Computed values

With GGA-PBE, we obtain for HfZrO4 (C2/m) an electron band mass of 0.90 mₑ. With r²SCAN+D3(BJ)-ATM, we obtain for Ba₃ZrTi₂O₉ (Amm2) (-1% biaxial strain in the (001) plane) an electron band mass of 0.69 mₑ. With GGA-PBE, we obtain for BaSrZrTiO₆ (Pmm2) an electron band mass of 0.67 mₑ. With GGA-PBE, we obtain for ScPS4 (I-4) an electron band mass of 1.23 mₑ. Calculations on Rb₂InScF₆ (Fm3̄m) with GGA-PBEsol yield an electron band mass of 1.22 mₑ. Calculations on Mg₃CdZn₂O₆ (P3m1) (-1% uniaxial strain along [11-20]) with GGA-PBE yield an electron band mass of 0.29 mₑ. With rev-vdW-DF2, we obtain for W₃MoSe₄Te₄ (Pmm2) (-3% uniaxial strain along [001]) an electron band mass of 0.56 mₑ. Calculations on HfTiI8 (P2) (+1% uniaxial strain along [100], other dimensions held) with GGA-PBE (remark: doubtful) yield an electron band mass of 2.36 mₑ. Calculations on SrTi₂GeO₆ (P4/mmm) with mBJ (remark: doubtful) yield an electron band mass of 0.75 mₑ. With GGA-PBEsol, we obtain for Mg₅ZnO₆ (Cmmm) an electron band mass of 0.32 mₑ. Calculations on WMoTe₄ (P6̄m2) with r²SCAN+rVV10 yield an electron band mass of 0.48 mₑ. With rev-vdW-DF2, we obtain for H₁₂CuSnN₂O₆ (P1̄) (-1.5% biaxial strain in the (100) plane) (remark: doubtful) an electron band mass of 3.27 mₑ. With rev-vdW-DF2, we obtain for CdSn₃O₄ (P4mm) an electron band mass of 0.95 mₑ. Calculations on YAl2N3 (Cm) with GGA-PBE yield an electron band mass of 0.27 mₑ. Calculations on a sheet of SnGeBi4Te8 (+3.6% biaxial strain in its plane) with GGA-PBE yield an electron band mass of 0.10 mₑ. With TPSS, we obtain for pyrochlore Cd₂Ta₂O₇ an electron band mass of 0.31 mₑ. With GGA-PBEsol, we obtain for CaCu₂O₄ (I4₁/a) (-4.5% biaxial strain in the (001) plane, other dimensions held) an electron band mass of 2.44 mₑ. With PBE+D3(BJ), we obtain for WMo₃S₂Se₆ (Cm) (-4.5% biaxial strain in the (100) plane, other dimensions held) (remark: doubtful) an electron band mass of 0.39 mₑ. Calculations on SnGe6SeTe6 (Cm) with r2SCAN meta-GGA yield an electron band mass of 0.27 mₑ. Calculations on Cs₂NaAuCl₆ (I4/mmm) (at 6 GPa) with GGA-PBE yield an electron band mass of 0.75 mₑ. With SCAN, we obtain for Hf₃SSe₅ (R3) (-0.5% biaxial strain in the (0001) plane) an electron band mass of 0.48 mₑ. With GGA-PBE, we obtain for SrPbSnTiO₆ (I4̄) (-1.5% biaxial strain in the (100) plane) (remark: doubtful) an electron band mass of 0.68 mₑ. With r2SCAN meta-GGA, we obtain for Na₂La₂Si₃O₁₀ (I4/mmm) (-1.6% biaxial strain in the (001) plane) an electron band mass of 1.13 mₑ. With r2SCAN meta-GGA, we obtain for HfSiC2 (P3m1) an electron band mass of 0.64 mₑ.